[DFT-PBEsol] wurtzite ZnO [P63mc], Ag on Zn's site, charge -1 (remark: rough, as an atom is too loosely held to be harmonic): on-site spring constant k_min of silver in the most compliant direction = 3.4 eV/Å², intermediate principal value of the onsite force-constant tensor Φ_ii of the silver atom = 3.4 eV/Å², on-site IFC of Ag (stiffest axis) = 5.2 eV/Å²